According to N12, MnSn2 (I4/mcm) has a heat of formation of -0.20 eV atom⁻¹. Experiment gives it a formation enthalpy of -27.4 kJ/mol (tetragonal, 298 K).
According to HSE, tetragonal Cd4ZnSeTe4 (No. 119) (biaxial ε_∥ = -1.5%, (001) plane) has a minimum optical phonon frequency ω_min at the Γ point (imaginary modes negative) of 30.72 1/cm.